Calculated properties

Compound & Case & Method & Calculated band gap [eV] \\
\hline
MnIr$_2$Al$_4$ & thin (0001)-oriented layer, slab thickness of about 13 Å, indexed in the ordered cell, Al atoms nearest the surface replaced with Ga & HSE06 & 0.0 \\